Computed values

1. Si$_2$GeO$_6$ [C222], biaxial ε$_∥$ = +2%, (010) plane: PBE+D3(BJ) E$_{strain}$ 6.194 meV atom⁻¹, average in-plane normal stress (+ tensile, − compressive) 3.415 GPa
2. AlBN2 [P3m1], -1.6% biaxial strain in the (0001) plane: GGA-PBEsol E$_{strain}$ 7.682 meV atom⁻¹, average in-plane normal stress (+ tensile, − compressive) -9.535 GPa
3. CaMnBi$_2$ [P4/nmm], (110)-plane biaxial strain: -3%, cell clamped out of plane: PET-OMat-S (machine-learned potential) E$_{strain}$ 15.17 meV atom⁻¹, average in-plane normal stress (+ tensile, − compressive) -3.122 GPa
4. Pb$_2$ScTaS$_6$ [C2/m], [100] axis strained uniaxially by +1%: PET-OMat-S (machine-learned potential) E$_{strain}$ 0.515 meV atom⁻¹, uniaxial stress σ (positive in tension) 0.716 GPa
5. GeBi$_2$Te$_4$, freestanding sheet, in-plane uniaxial ε = +1%, ⊥ shortest lattice translation: PET-OMAD-S (machine-learned potential) E$_{strain}$ 0.356 meV atom⁻¹, uniaxial membrane stress (negative in compression) 0.507 N/m
6. RhIrO$_4$ [Pmn2$_1$], [100] axis strained uniaxially by +0.75%: MACE-MPA-0 (machine-learned potential) E$_{strain}$ 0.664 meV atom⁻¹, uniaxial stress σ (positive in tension) 2.584 GPa
7. ordered LiTa$_{0.5}$Nb$_{0.5}$O$_3$ [R$\bar{3}$], [1$\bar{1}$00] axis strained uniaxially by +1.5%: GGA-PBE E$_{strain}$ 1.473 meV atom⁻¹, uniaxial stress σ (positive in tension) 3.174 GPa
8. ordered Hf$_{0.625}$Zr$_{0.375}$N [Cm], [010] axis strained uniaxially by -2%: GGA-PBEsol (remark: doubtful) E$_{strain}$ 5.567 meV atom⁻¹
9. ordered In$_{0.5}$Ga$_{0.5}$P$_{0.5}$Sb$_{0.5}$ [Pmm2], biaxial ε$_∥$ = -2.4%, (001) plane: CHGNet 0.3.0 (machine-learned potential) (remark: doubtful: it relaxed to a cell whose proportions differ from the given one's by over 8%) E$_{strain}$ 2.991 meV atom⁻¹, average in-plane normal stress (+ tensile, − compressive) -0.691 GPa
10. Co$_3$InSnS$_2$ [R$\bar{3}$m], shear strain of +0.75% between the [11$\bar{2}$0] and [0001] directions: PET-OMat-S (machine-learned potential) E$_{strain}$ 0.165 meV atom⁻¹, shear stress σ$_s$ 0.441 GPa
11. In4Al4As7Sb [Pm], +1% biaxial strain in the (001) plane: MACE-MPA-0 (machine-learned potential) E$_{strain}$ 1.061 meV atom⁻¹, average in-plane normal stress (+ tensile, − compressive) 0.625 GPa
12. ordered NiGe$_{0.125}$Si$_{0.875}$ [Pm], [100] axis strained uniaxially by +3%: r2SCAN meta-GGA (remark: doubtful) E$_{strain}$ 5.225 meV atom⁻¹